r²SCAN+rVV10 run on α-cristobalite SiO2(101) with 4.9 single silanols per nm², band of the bend of OH bonded to Si (mixed with the Si-O stretch of OH bonded to Si; motion of the slab's own bonds; 2 modes per cell) at the reacting site after the step O-Mo(NMe2)3* → O-MoH(NMe2)2* + MeN=CH2 (earlier: Mo(NMe2)4 binds at O-H and loses NMe2 as HNMe2), 1.6 nm² cell (remark: the product may have lower forms) finished: share of the assigned vibration in the band = 49 %